DFT results

| Formula | Space group | Functional | Elastic stiffness constant C44 [GPa] | ν (Hill average) | Longitudinal sound speed in the polycrystalline material [km s⁻¹] | Polycrystalline transverse sound velocity [km s⁻¹] | θD^el [K] |
|---|---|---|---|---|---|---|---|
| TiP | Fm-3m | GGA-PBE | 56.78 | 0.248 | 7.649 | 4.430 | 587.2 |
| MgCdNF | P3m1 | SevenNet-0 (machine-learned potential) | 17.39 | 0.366 | 4.568 | 2.101 | 280.7 |
| ordered Nb0.5Ta0.5C | P4/mmm | MACE-MPA-0 (machine-learned potential) | 165.3 | 0.268 | 7.577 | 4.268 | 629.8 |
| Sc2GaN3 | I4/mmm | PET-OMAD-S (machine-learned potential) | 163.9 | 0.207 | 8.764 | 5.325 | 795.9 |